a collision-limit estimate on r²SCAN-D4//PBE0-D3(BJ) gives the gas-phase reaction HfI3 → HfI2 + I (remark: not checked against measurements) a log₁₀ of the upper-bound high-pressure-limit rate coefficient in s⁻¹ at 200 °C of -25.0, a log₁₀ of the upper-bound high-pressure-limit rate coefficient in s⁻¹ at 300 °C of -17.9 and a log₁₀ of the upper-bound high-pressure-limit rate coefficient in s⁻¹ at 400 °C of -12.9.
a collision-limit estimate on CCSD(T)//PBE0-D3(BJ) gives the gas-phase reaction Ir(allyl)(CO)3 → Ir(CO)3 + allyl (remark: not checked against measurements; the program warned about an electronic state) a log₁₀ of the upper-bound high-pressure-limit rate coefficient in s⁻¹ at 200 °C of -10.4, a log₁₀ of the upper-bound high-pressure-limit rate coefficient in s⁻¹ at 300 °C of -5.1 and a log₁₀ of the upper-bound high-pressure-limit rate coefficient in s⁻¹ at 400 °C of -1.3.
a collision-limit estimate on ωB97M-V//PBE0-D3(BJ) gives the gas-phase reaction SnMe3(CH2SiMe3) → SnMe3 + CH2SiMe3 (remark: not checked against measurements) a log₁₀ of the upper-bound high-pressure-limit rate coefficient in s⁻¹ at 200 °C of -12.7, a log₁₀ of the upper-bound high-pressure-limit rate coefficient in s⁻¹ at 300 °C of -6.9 and a log₁₀ of the upper-bound high-pressure-limit rate coefficient in s⁻¹ at 400 °C of -2.9.
a collision-limit estimate on r²SCAN-D4//PBE0-D3(BJ) gives the gas-phase reaction PCl2I → PCl2 + I (remark: not checked against measurements) a log₁₀ of the upper-bound high-pressure-limit rate coefficient in s⁻¹ at 200 °C of -3.9, a log₁₀ of the upper-bound high-pressure-limit rate coefficient in s⁻¹ at 300 °C of -0.4 and a log₁₀ of the upper-bound high-pressure-limit rate coefficient in s⁻¹ at 400 °C of 2.1.